DFT results

r2SCAN+rVV10 run on Sn3Ge5S3Se5, two-dimensional (2D) nanosheet (remark: doubtful) finished: VBM depth below vacuum = 4.97 eV
DFT-r2SCAN run on Ge2S3Se, two-dimensional (2D) nanosheet (remark: doubtful) finished: VBM depth below vacuum = 6.37 eV
DFT-PBEsol run on MgCdCl4, two-dimensional (2D) nanosheet finished: VBM depth below vacuum = 7.85 eV
MS2 run on SnGeSe4, two-dimensional (2D) nanosheet finished: VBM depth below vacuum = 6.03 eV
DFT-HSE06 run on CdZnBr4, two-dimensional (2D) nanosheet, same cell size and shape as CdZnCl4 finished: VBM depth below vacuum = 7.48 eV
HSE06@PBE run on CdF2, two-dimensional (2D) nanosheet finished: VBM depth below vacuum = 10.34 eV
DFT-PBEsol run on AlNbAs2Br2, two-dimensional (2D) nanosheet, under an in-plane biaxial strain of +0.8% (remark: doubtful) finished: VBM depth below vacuum = 5.51 eV
DFT-HSE06 run on V2Se3Te, two-dimensional (2D) nanosheet (remark: doubtful: the run may have ended in a false, metastable or unconverged electronic or spin state) finished: VBM depth below vacuum = 5.37 eV
PBE+D3(BJ) run on SnSe2, two-dimensional (2D) nanosheet finished: VBM depth below vacuum = 5.96 eV
BLYP run on GeS, two-dimensional (2D) nanosheet, under an in-plane biaxial strain of +1% finished: VBM depth below vacuum = 4.94 eV
DFT-PBE run on Ga2TeSe, sheet (remark: doubtful) finished: VBM depth below vacuum = 5.59 eV
revPBE+D3(BJ) run on Bi2Te3, two-dimensional (2D) nanosheet finished: VBM depth below vacuum = 5.28 eV
DFT (LDA) run on WSeTe, two-dimensional (2D) nanosheet, under an in-plane biaxial strain of +4.8% (remark: doubtful) finished: VBM depth below vacuum = 5.51 eV
DFT-PBE run on BiInBr6, sheet finished: VBM depth below vacuum = 7.07 eV
DFT-PBE run on Sb2Te3, two-dimensional (2D) nanosheet, under an in-plane biaxial strain of +3% finished: VBM depth below vacuum = 5.29 eV
DFT-PBEsol run on InGaSSe, sheet, +0.5% biaxial strain in its plane (remark: doubtful) finished: VBM depth below vacuum = 6.05 eV
SCAN run on Ge4NF4Cl, sheet (remark: doubtful) finished: VBM depth below vacuum = 5.54 eV
DFT-PBEsol run on CuGaBr4, two-dimensional (2D) nanosheet, under an in-plane biaxial strain of +1% finished: VBM depth below vacuum = 5.11 eV
DFT-r2SCAN run on WS2, two-dimensional (2D) nanosheet, uniaxial Δa/a_0 = +1% at fixed transverse dimensions, with a the shortest lattice vector finished: VBM depth below vacuum = 5.88 eV
DFT-HSE06 run on PbCl2, two-dimensional (2D) nanosheet finished: VBM depth below vacuum = 7.91 eV
DFT-PBEsol run on GeSe, two-dimensional (2D) nanosheet, uniaxial ε = +2.4% along the shortest lattice translation finished: VBM depth below vacuum = 4.39 eV
DFT (LDA) run on Zn2NBr, two-dimensional (2D) nanosheet finished: VBM depth below vacuum = 4.13 eV
HSE06@PBE run on GeBi2Te4, sheet (remark: doubtful) finished: VBM depth below vacuum = 4.87 eV
DFT (LDA) run on Sb2S3, two-dimensional (2D) nanosheet finished: VBM depth below vacuum = 5.48 eV